Within DFT (PBEsol), Rb3NbSeTe3 (R3m, #160) is found to have a theoretical VBM–CBM gap of 1.17 eV.
VMoSi3C5 (P3m1) was studied in SCAN+rVV10, where its theoretical VBM–CBM gap equals 0.00 eV.
Pt3SeS5 (R3, #146) was studied in rev-vdW-DF2 (remark: doubtful: the gap is so narrow that the bands may be crossed or inverted), where its theoretical VBM–CBM gap equals 0.08 eV.
Within AM05+SOC, Na2BeGeP2 (P3m1) is found to have a theoretical VBM–CBM gap of 1.16 eV.